First-principles data

According to LAK on r²SCAN geometries, a Ga atom (bonded to 4 O; 2.95 Å from the defect) at an O vacancy (charge +2; the missing O was bonded to 2 Ga and 1 Zn; nearest metals Zn at 2.6 Å, Ga at 2.9 Å, Ga at 3.0 Å, Ga at 3.1 Å and Ga at 3.2 Å) in amorphous Ga-Zn oxide (Ga:Zn = 2:1) (remark: such values missed their lab check; a learned potential made the glass) has a ⁷¹Ga C_Q of -30.0 MHz. According to r2SCAN meta-GGA, Ag on the Al site (AgAl) in wurtzite AlN (lowest-energy configuration for each charge state) (remark: not checked against measurements) has a lowest principal value of the elastic dipole tensor for q = -1, E<sub>F</sub> = E<sub>VBM</sub> (positive = expansive) of 3.7 eV, a median eigenvalue of P<sub>ij</sub> for q = -1 and E<sub>F</sub> = E<sub>v</sub> (positive = lattice expansion) of 18.1 eV and a maximum eigenvalue of the elastic dipole tensor P<sub>ij</sub> for q = -1 and E<sub>F</sub> = E<sub>VBM</sub> (positive = expansive) of 18.1 eV. According to r²SCAN+rVV10, a free-standing (001) film of 6 cation layers cut from β (C2/m) Ga2O3 (indexed on a 12.2 × 3.0 × 5.8 Å cell, 2×1 cell, with 2 × (O replaced by 2 F) on each face per 37 Å² cell) (remark: not checked against measurements) has an average bond length of 4-fold coordinated surface O of 2.01 angstrom and a Bader partial charge averaged over surface oxygen atoms bridging 4 cations of -1.31 e. According to r²SCAN+rVV10, an O atom (in ClMoO2; bonded to Mo; accepting an H bond from O; one of 2 alike) of the adsorbed product of the step O-H* + MoO2Cl2 → O-MoO2Cl* + HCl on OH–Si(111) with 100% coverage of the atop sites (adsorption density 0.87 nm⁻²) (remark: an idealized termination; the product may have lower forms) has a r(O-Mo) of 1.69 angstrom, an accepted H-bond length (H···acceptor, O donor) of 1.90 angstrom and a z − z(top heavy atom of the adsorbate-free surface) of 1.8 angstrom. At the B2GP-PLYP-D3(BJ)//ωB97X-D3(BJ) level, gaseous RhF5⁺ (quartet, cation of: rhodium pentafluoride) shows a change in electronic energy from quartet to doublet of 1.05 eV. According to r²SCAN+rVV10, wurtzite AlN with Dy on 33.3% of the cation sites (stress-free, one quasi-random Al32Dy16N48 cell, uniform polarization reversal through the layered hexagonal structure) (remark: this method missed its lab check; real films switch at far lower fields) has an intrinsic E<sub>c</sub> from the steepest slope of the path (forward) of 24.7 MV/cm and a homogeneous-switching coercive field from the path's steepest slope, backward of 26.7 MV/cm. At the a collision-limit estimate on r²SCAN-D4//PBE0-D3(BJ) with Lindemann falloff level, the gas-phase reaction Zr(N(CH3)2)4 → Zr(N(CH3)2)3(CH3N) + CH3 (remark: not checked against measurements) shows a lg(k<sub>upper</sub> / s⁻¹) at 300 °C, 100 Pa of N<sub>2</sub> of -8.4. At the r²SCAN+rVV10 level, the reaction RuCp2 → C10H9Ru* + H* (by C-H scission, with the H going to the surface's N; RuCp2 = bis(cyclopentadienyl)ruthenium) at a full inhibitor layer of pyridine (bound by pyridine → C5H4N* + ½ H2; 4.5 per nm²), less one molecule per cell, on clean TiN(100) (1.78 nm² supercell) (remark: an unconfirmed saddle; other bonds change too; the inhibitors move aside, over an unknown barrier) shows a d(H–N) of the reacting pair at the TS of 1.26 angstrom, a d(C–H) of the reacting pair at the TS of 1.55 angstrom and a d(C–Ti) of the reacting pair at the TS of 2.39 angstrom. At the r2SCAN meta-GGA level, the Ti-H pair (Ti<sub>Si</sub>–H<sub>i</sub>) in beta-Si<sub>3</sub>N<sub>4</sub> (charge -1, Cs symmetry, local vibrational mode: the 7th highest of 8, mostly of atoms other than the defect's H, in a phonon gap) shows a fractional contribution to the mode's kinetic energy from the larger contributor of 2 nitrogen atoms 2.06 Å from the defect's hydrogen of 0.19, a kinetic energy distribution (KED) fraction for the more weakly contributing of 2 N atoms located 2.06 Å from the defect H of 0.16, a largest single-atom fractional contribution to the kinetic energy of the mode among 3 nearby nitrogen atoms of 0.14, a fraction of the mode's kinetic energy on a nearby N atom (2nd largest contribution among 3 such atoms) of 0.06, a fraction of the mode's kinetic energy on a nearby N atom (3rd largest contribution among 3 such atoms) of 0.05 and a squared amplitude of the normalised mass-weighted eigenvector on a Si atom 1.78 Å from the defect H, larger of 2 such values of 0.04. According to CCSD(T)//ωB97X-D3(BJ), the gas-phase dissociative electron attachment e⁻ + TaMe4 → TaMe3⁻ + CH3 (remark: not checked against measurements; a structure keeps a stray imaginary mode; a ground state's spin is unsure) has a 0 K thermochemical threshold energy of 2.53 eV. According to r²SCAN+rVV10, tBuCOOH adsorbed on dried amorphous SiO2, with strained, exposed Si and 1.4 free OH per nm² (coverage 0.69 per nm², intact) (remark: this method missed its lab check; one small patch, and a learned potential made the glass; the surface is metastable, as it has a lower form; at best metastable, as a reacted form is lower in r2SCAN+rVV10) has an adsorption energy, negative when adsorption is favourable of -1.76 eV. According to rev-vdW-DF2, cyclo[C(CH2CH3)(SiCl2)CHCHCHCH] adsorbed on Ni-terminated δ-Ni2Si(100) (axes b < a < c) has a minimum adsorbate–surface Si–Ni distance of 2.25 angstrom, a minimum Si-Si bond length between adsorbate and surface of 2.91 angstrom, a minimum adsorbate–surface Cl–Ni distance of 2.29 angstrom, a minimum adsorbate–surface C–Ni distance of 2.05 angstrom, a maximum C–C bond distance in the adsorbate of 1.57 angstrom and a C-Si bond length of the adsorbed species of 1.93 angstrom. According to ωB97M-V//r²SCAN+rVV10, H2S adsorbed on amorphous InGaZnO4 with 6.9 OH per nm² (coverage 0.86 per nm², reacted: split into SH (on Zn) and H (on O), 1 S-H bond opened) (remark: not checked against measurements; one small patch, and a learned potential made the glass; the surface is metastable, as it has a lower form; other products may be lower) has a ΔE<sub>ads</sub>, reactive, from the gas phase (exothermic < 0) of -1.11 eV. According to ωB97M-V/C-PCM//B3LYP-D4, aqueous Ga-P scission with HF as the etching species (Ga(OH)<sub>2</sub>(H<sub>2</sub>O)-PH<sub>2</sub> cluster for GaP) (4 added explicit waters, c(etchant) = 1 mol/L, via initial addition of the new group to the metal) (remark: this method missed its lab check; includes the metal's uptake of water; the metal may hold too few waters) has a G(reactant complex) − G(separated reactants) at 25 °C of -15.4 kJ mol⁻¹, a ΔG(TS1) vs. separated reactants (H transfer, 25 °C) of 40.9 kJ mol⁻¹, a Gibbs energy of the first intermediate relative to the separated reactants (with the bond whole and no new group other than water on the metal, 25 °C) of 21.1 kJ/mol, a G(TS2) − ΣG(isolated reactants) for the Ga–F bond-forming step at 25 °C of 35.0 kJ mol⁻¹, a ΔG(separated reactants → Int2) at 25 °C, with the bond still intact and a new ligand other than water on the metal of -28.9 kJ mol⁻¹ and a Gibbs free energy of the product complex relative to the separated reactants at 25 °C of -39.3 kJ mol⁻¹. According to ωB97M-V/SMD//B3LYP-D4 with no outer waters, the aqueous species Pb(H<sub>2</sub>PO<sub>4</sub>)(H<sub>2</sub>O)<sub>4</sub>⁺ (roughly square pyramidal, singlet, ligand bound by 1 phosphoryl O, protonated at phosphoryl O ×2; ligand, in any protonation state: phosphate) has a Wiberg bond order from Pb to the ligand's phosphoryl O of 0.34, a lowest Wiberg index between lead and an aqua ligand of 0.20 and a highest Wiberg bond index (WBI) between Pb and a coordinated water molecule of 0.22. At the HSE06 hybrid DFT level, Co on the Zn site (CoZn) in wurtzite ZnO (charge +1, spin 2, about Cs symmetry, nucleus: Zn with 4 O at 1.96 to 2.03 Å, 3.23 Å from the atom with the most spin, mean of 2 alike) (remark: the isotropic part lacks core polarization) shows a ⁶⁷Zn A-tensor principal value closest to zero of 0.02 MHz, a ⁶⁷Zn HFC tensor eigenvalue of intermediate magnitude of -0.48 MHz and a zinc-67 hyperfine interaction along the principal axis of strongest coupling of -0.69 MHz. According to HSE06 (partly with r²SCAN force constants) + T-matrix and Boltzmann transport, Cl on N's site in wurtzite GaN in P63mc (charge +2, no free-carrier scattering, 1e20 defects/cm³, 300 K, relaxation-time approximation) (remark: the same calculation in r2SCAN missed its lab check on dopants that give free carriers; the defect's scattering is probably a little low) has a phonon frequency at 50% thermal conductivity accumulation of 2.0 THz and a phonon mean free path Λ corresponding to a normalized cumulative thermal conductivity of 50% of 1200 nm. At the r2SCAN meta-GGA level, an In atom (with a share of the trapped electrons; neighbours O at 2.03, 2.10 and 2.16 Å; nearest metal Zn at 2.67 Å; 1.83 Å from the defect) at an O vacancy (charge 0; the missing O was bonded to 3 In and 1 Zn; nearest metals Zn at 1.7 Å, In at 1.8 Å, In at 2.2 Å, In at 2.6 Å and Zn at 3.5 Å) in amorphous In-Ga-Zn oxide (In:Ga:Zn = 2:1:1) (remark: a learned potential made the glass) shows a s-electron gain inside the atomic sphere vs. the same atom with no defect of 0.10. According to ωB97M-V//ωB97X-D3(BJ), the product complex of the gas-phase protolysis Ir(EtCp)(chd) + HI → Ir(chd)I + EtCpH (singlet; EtCpH: 1-ethylcyclopentadiene, chd: 1,3-cyclohexadiene) (remark: not checked against measurements) has a ΔH_298 with respect to the isolated reactants of -56.8 kJ mol⁻¹. According to ωB97M-V//ωB97X-D3(BJ), gaseous CH2P(O)(OH)2 (remark: not checked against measurements) has an adiabatic ionisation energy to the rearranged cation of 8.13 eV. According to TASK, an N vacancy near the Si<sub>3</sub>N<sub>4</sub>/GaN interface, polar faces of GaN (N-face (000-1) GaN/a-Si<sub>3</sub>N<sub>4</sub> interface 2, site 5.3 Å into the Si<sub>3</sub>N<sub>4</sub>, bonded to 3 Si) (remark: one site in one model; shallow levels aren't counted; includes a wider rearrangement of the stack; the defect moves or rebonds away from this site) has an equilibrium trap charge state with the Fermi level at E<sub>v</sub> of GaN of 3 e and a stable charge q at the GaN conduction-band edge Fermi level position of -1 e. At the rev-vdW-DF2//r²SCAN+rVV10 level, the etch step HF(g) → F (on 3 Cu) + H (on 3 Cu) (HF breaking its H-F bond) on bare Cu(111) (0.88 nm² cell) (remark: not checked against measurements) shows a barrier height measured from the adsorbed state of 0.88 eV, an E<sub>TS</sub> − E<sub>separated</sub> reactants of 0.74 eV and an activation barrier in the reverse direction of 1.01 eV. According to LAK + Boltzmann transport with a constant relaxation time, LaIrSi in P213 (r2SCAN structure) (remark: the same calculation in r2SCAN missed its lab check on Hall coefficients for a constant mean free path) has an ordinary R<sub>H</sub> at 295 K (low-field limit, negative if electron-like) of 8.29 ×10⁻¹⁰ m³/C. At the TASK level, ScGe2 in Cmcm (remark: not checked against measurements) shows a (ρ₀λ)_a, constant mean free path of 13.1 ×10⁻¹⁶ Ω m², a ρ₀λ product along b (constant mean free path approximation) of 19.4 ×10⁻¹⁶ Ω m², a ρ₀λ product along c (constant mean free path approximation) of 9.52 ×10⁻¹⁶ Ω m² and a ρλ averaged over directions at constant λ of 12.9 ×10⁻¹⁶ Ω m². At the DFT (PBEsol) level, non-polar orthorhombic (Pbcn) HfO2 with Ti on 6.25% of the cation sites (clamped to the polar phase's (111) plane at +1% biaxial strain, in its own lowest orientation, one quasi-random Hf30Ti2O64 cell) (remark: not checked against measurements) shows a pseudocubic short-axis length of 4.966 angstrom, a b<sub>pc</sub> (a<sub>pc</sub> ≤ b<sub>pc</sub> ≤ c<sub>pc</sub>) of 5.134 angstrom and a longest pseudocubic lattice parameter of 5.494 angstrom. At the rev-vdW-DF2//r²SCAN+rVV10 level, the reaction [C4H9S]* + Ru(tmm)(CO)3 → [C4H9S]Ru(tmm)(CO)2* + CO (Ru(tmm)(CO)3 = tricarbonyl(trimethylenemethane)ruthenium) at a full inhibitor layer of butanethiol (bound by BuSH + OH* → C4H9S* + H2O; 2.7 per nm²), less one molecule per cell, on a-TiO<sub>2</sub> (4.1 OH/nm²) (1.46 nm² supercell) (remark: not checked against measurements; from a constrained structure, not a true saddle; one patch of a glass that a learned potential made) shows an energy of the transition state with respect to the separated reactants of 0.42 eV and a barrier height measured from the adsorbed state of 0.96 eV. At the r²SCAN-D4//PBE0-D3(BJ) level, the gas-phase reaction AlMe2Cl + NH3 → AlMeCl(NH2) + CH4 (remark: not checked against measurements; the barrier from the reactants' complex may be much higher) shows a one-step barrier height in enthalpy at 298 K with respect to the free reactants of -3.3 kJ mol⁻¹. According to HSE06 hybrid DFT, layer-ordered wurtzite AlN with Sc on 25% of cation sites, all in every second (0001) cation layer (Al<sub>36</sub>Sc<sub>12</sub>N<sub>48</sub> cell at its equilibrium lattice parameters) (remark: the same calculation in r2SCAN+rVV10 missed its lab check) has an ε<sub>∞</sub>,⊥ of 4.64 and an electronic dielectric constant along [0001] of 4.74. At the r²SCAN + T-matrix and Boltzmann transport level, P on the O site (PO) in alpha-Al<sub>2</sub>O<sub>3</sub> (charge state +5, off-site P (interstitial–vacancy-like), free-carrier scattering neglected, directionally averaged) (remark: this method missed its lab check on dopants that give free carriers; the defect's scattering is probably a little low) shows a k<sub>L</sub> (300 K, defect conc. 1e17 cm⁻³) of 39.5 W m⁻¹ K⁻¹, a lattice thermal conductivity (LTC) with 1 × 10^18 defects/cm^3 at T = 300 K of 39.1 W m⁻¹ K⁻¹, a κ<sub>L</sub> at 300 K with 1 × 10¹⁹ defects/cm³ of 36.2 W m⁻¹ K⁻¹, a lattice heat conductivity for 1 × 10²⁰ defects per cubic centimetre at 300 K of 23.8 W m⁻¹ K⁻¹ and a phonon thermal conductivity at 300 K and a defect density of 1 × 10²¹ cm⁻³ of 10.7 W m⁻¹ K⁻¹. According to r2SCAN meta-GGA, H hopping between interstitial positions in Al<sub>3</sub>Ni<sub>2</sub> in P-3m1 (remark: not checked against measurements) has an activation barrier for 3D migration neglecting zero-point vibrational energy of 0.66 eV and a ZPE-corrected migration barrier for 3D diffusion of 0.63 eV. At the PBE0-D3(BJ)//ωB97X-D3(BJ) level, the gas-phase protolysis WH2Cp2 + HCOOH → WH(HCOO)Cp2 + H2 (remark: the same calculation in ωB97M-V missed its lab check on transition metals' reaction enthalpies) shows an enthalpy change of the reaction at 298 K of -13.4 kJ mol⁻¹. According to DFT-LDA, the P21/c monoclinic phase of Hf<sub>0.5</sub>Zr<sub>0.5</sub>O<sub>2</sub> with Al dopants on 12.5% of cation sites and Ta co-dopants on 12.5% (fully relaxed Hf<sub>12</sub>Zr<sub>12</sub>Al<sub>4</sub>Ta<sub>4</sub>O<sub>64</sub> supercell, one special quasi-random structure) (remark: not checked against measurements) has a pseudocubic short-axis length of 5.007 angstrom, a b<sub>pc</sub> (a<sub>pc</sub> ≤ b<sub>pc</sub> ≤ c<sub>pc</sub>) of 5.055 angstrom and a longest pseudocubic lattice parameter of 5.219 angstrom.